S-doped Cu Σ5 (310)[001] symmetric tilt grain boundary (fcc), area per solute atom of 0.81 nm² by DFT-r2SCAN (remark: not checked against measurements) => E(solute at its most stable site on either fracture surface) − E(solute on a substitutional site in bulk Cu) -2.72 eV